InAg₂O₄ (I4₁/a) by DFT (r2SCAN) → lattice parameter a 5.784 Å, c-axis lattice parameter 10.05 Å, density 7.791 g/cc, mean NN distance 2.087 Å
CaPtO3 (P63/mmc) by DFT (r2SCAN) → lattice parameter a 5.215 Å, c-axis lattice parameter 5.607 Å, density 7.121 g/cc, mean NN distance 2.144 Å